DFT results

| formula | case | method | remark | ε∞ (mean) |
|---|---|---|---|---|
| cation–anion codoped Pca2₁ ZrO2 (V on 12.5% of cation sites, N on 6.25% of anion sites) | stress-free, one quasi-random Zr28V4O60N4 cell | PBEsol | not checked against measurements; a more distorted form of the stress-free polar phase is lower | 5.93 |
| charge-compensated Mo-doped polar orthorhombic HfO2 (Pca2_1) with Mo on 12.5% and vacancies on 6.25% of the cation sites | stress-free, one quasi-random Hf26Mo4O64 cell | HSE06 | not checked against measurements | 4.51 |
| La–Ti co-doped polar o-phase ZrO2 (Pca2_1) with La on 12.5% and Ti on 6.25% of cation sites, compensated by vacancies on 3.12% of O sites | stress-free, one quasi-random Zr26La4Ti2O62 cell | r2SCAN | not checked against measurements; the polar phase is strongly distorted | 5.00 |
| cation–anion codoped Pca2₁ Hf0.5Zr0.5O2 (La on 6.25% of cation sites, F on 3.12% of anion sites) | stress-free, one quasi-random Hf15Zr15La2O62F2 cell | HSE06 | not checked against measurements | 4.47 |
| O-deficient, In-doped monoclinic ZrO2 (P21/c), 12.5% of cation sites holding In and 3.12% of O sites empty for charge neutrality | stress-free, one quasi-random Zr28In4O62 cell | LDA | not checked against measurements | 5.14 |
| monoclinic HfO2 (P21/c) alloyed with Zr at 50% of the metal sites | stress-free, one quasi-random Hf16Zr16O64 cell | r2SCAN | not checked against measurements | 4.70 |
| Sc/Ta co-substituted HfO2 (monoclinic, P21/c) with cation fractions of 6.25% and 6.25%, respectively | stress-free, one quasi-random Hf28Sc2Ta2O64 cell | r²SCAN+rVV10 | not checked against measurements | 4.65 |
| polar Pca2₁ Hf0.5Zr0.5O2 containing Eu on 18.8% of cation sites together with compensating O-site vacancies on 4.69% of O sites | stress-free, one quasi-random Hf13Zr13Eu6O61 cell | PBEsol | not checked against measurements; the polar phase is strongly distorted; a more distorted form of the stress-free polar phase is lower | 5.11 |
| polar orthorhombic (Pca21) Hf0.5Zr0.5O2 with Se on 3.12% of the anion sites | stress-free, one quasi-random Hf16Zr16O62Se2 cell | r²SCAN+rVV10 | not checked against measurements | 5.21 |
| Ge/Ti co-substituted Hf0.5Zr0.5O2 (monoclinic, P21/c) with cation fractions of 3.12% and 3.12%, respectively | stress-free, one quasi-random Hf15Zr15GeTiO64 cell | r²SCAN+rVV10 | not checked against measurements | 4.78 |
| Si-doped tetragonal Hf0.5Zr0.5O2 (P42/nmc) with 6.25% of the cation sites substituted | clamped to the polar phase's (111) plane at 0% biaxial strain, in its own lowest orientation, one quasi-random Hf15Zr15Si2O64 cell | r2SCAN | not checked against measurements; the tetragonal cell is distorted, and is tetragonal only on average | 4.76 |
| P21/c-phase ZrO2 with 6.25% Ce on cation sites, the dopants filling adjacent cation planes in turn, with the plane normal along the polar phase's b axis | stress-free, Zr30Ce2O64 cell | HSE06 | not checked against measurements | 4.57 |
| P42/nmc tetragonal HfO2 containing 6.25% lanthanum and 6.25% niobium on the metal sites | stress-free, one quasi-random Hf28La2Nb2O64 cell | r²SCAN+rVV10 | not checked against measurements; the tetragonal cell is distorted, and is tetragonal only on average | 4.82 |
| tetragonal (P42/nmc) HfO2 with Ce on 12.5% of the cation sites, with the dopants clustered on neighbouring sites | stress-free, Hf28Ce4O64 cell | LDA | not checked against measurements; the tetragonal cell is distorted, and is tetragonal only on average; the cell is held, and may deform if free | 5.55 |
| vacancy-compensated, anion-doped Pca2₁ ZrO2 with N on 6.25% of anion sites and 3.12% of O sites empty | stress-free, Zr32O58N4 cell | PBEsol | not checked against measurements; the polar phase is strongly distorted; a more distorted form of the stress-free polar phase is lower | 5.73 |
| P21/c ZrO2 co-doped with 6.25% Sc on the cation sublattice and 3.12% F on the anion sublattice | stress-free, one quasi-random Zr30Sc2O62F2 cell | HSE06 | not checked against measurements | 4.43 |
| tetragonal (P42/nmc) ZrO2 with Ce on 25% of the cation sites | stress-free, one quasi-random Zr24Ce8O64 cell | r2SCAN | not checked against measurements | 5.57 |
| tetragonal (P42/nmc) ZrO2 with Dy on 6.25% of the cation sites and compensating vacancies on 1.56% of the O sites | stress-free, one quasi-random Zr30Dy2O63 cell | HSE06 | not checked against measurements | 4.68 |
| Hf0.5Zr0.5O2:Al,Sc (P21/c monoclinic), Al on 3.12% and Sc on 3.12% of cation sites, compensating vacancies on 1.56% of O sites | stress-free, one quasi-random Hf15Zr15AlScO63 cell | PBEsol | not checked against measurements | 5.06 |
| zirconium-alloyed HfO2 in the tetragonal P42/nmc structure with the solute occupying 75% of cation positions and filling one by one the adjacent cation layers stacked along the a axis of the polar cell | stress-free, Zr24Hf8O64 cell | LDA | not checked against measurements | 5.50 |
| tetragonal Hf0.75Zr0.25O2 in P42/nmc with non-compensating O vacancies at 6.25% of the O sites | stress-free, one quasi-random Hf24Zr8O60 cell | r2SCAN | not checked against measurements; the tetragonal cell is distorted, and is tetragonal only on average; the cell is held, and may deform if free | 5.75 |
| monoclinic (P21/c) ZrO2 with Cd on 6.25% of the cation sites and compensating vacancies on 3.12% of the O sites | stress-free, one quasi-random Zr30Cd2O62 cell | LDA | not checked against measurements | 5.21 |
| tetragonal (P42/nmc) ZrO2:Mg with Mg at a cation-site fraction of 6.25% and compensating V_O at an O-site fraction of 3.12% | clamped to the polar phase's (111) plane at +2% biaxial strain, in its own lowest orientation, one quasi-random Zr30Mg2O62 cell | PBEsol | not checked against measurements; the tetragonal cell is distorted, and is tetragonal only on average | 5.34 |
| cation–anion codoped Pca2₁ HfO2 (Sc on 12.5% of cation sites, F on 6.25% of anion sites) | stress-free, one quasi-random Hf28Sc4O60F4 cell | r²SCAN+rVV10 | not checked against measurements | 4.59 |
| tetragonal (P42/nmc) ZrO2:Mn with Mn at a cation-site fraction of 6.25% and compensating V_O at an O-site fraction of 3.12% | stress-free, one quasi-random Zr30Mn2O62 cell | HSE06 | not checked against measurements | 4.66 |
| tetragonal (P42/nmc) HfO2 with Gd on 12.5% of the cation sites and compensating vacancies on 3.12% of the O sites | clamped to the polar phase's (001) plane at +2% biaxial strain, in its own lowest orientation, one quasi-random Hf28Gd4O62 cell | LDA | not checked against measurements; the tetragonal cell is distorted, and is tetragonal only on average | 4.94 |
| Gd/Nb co-substituted ZrO2 (monoclinic, P21/c) with cation fractions of 6.25% and 6.25%, respectively | stress-free, one quasi-random Zr28Gd2Nb2O64 cell | HSE06 | not checked against measurements | 4.56 |
| polar orthorhombic (Pca21) Hf0.5Zr0.5O2 with Gd on 6.25% of the cation sites, Sc on 6.25% of the cation sites and compensating vacancies on 3.12% of the O sites | stress-free, one quasi-random Hf14Zr14Gd2Sc2O62 cell | PBEsol | not checked against measurements; the polar phase is strongly distorted | 5.21 |
| tetragonal (P42/nmc) Hf0.5Zr0.5O2:Ba with Ba at a cation-site fraction of 3.12% and compensating V_O at an O-site fraction of 1.56% | clamped to the polar phase's (111) plane at 0% biaxial strain, in its own lowest orientation, one quasi-random Zr16Hf15BaO63 cell | LDA | not checked against measurements; the tetragonal cell is distorted, and is tetragonal only on average | 5.35 |
| tetragonal (P42/nmc) Hf0.25Zr0.75O2:Ba with Ba at a cation-site fraction of 6.25% and compensating V_O at an O-site fraction of 3.12% | stress-free, one quasi-random Zr23Hf7Ba2O62 cell | PBEsol | not checked against measurements; the tetragonal cell is distorted, and is tetragonal only on average | 5.38 |
| ZrO2:(Sc,V) in the polar Pca2₁ phase, on 9.38% and 9.38% of cation sites respectively | stress-free, one quasi-random Zr26Sc3V3O64 cell | r²SCAN+rVV10 | not checked against measurements | 5.28 |
| tetragonal (P42/nmc) ZrO2:Gd with Gd at a cation-site fraction of 6.25% and compensating V_O at an O-site fraction of 1.56% | clamped to the polar phase's (001) plane at +1% biaxial strain, in its own lowest orientation, one quasi-random Zr30Gd2O63 cell | PBEsol | not checked against measurements; the tetragonal cell is distorted, and is tetragonal only on average | 5.18 |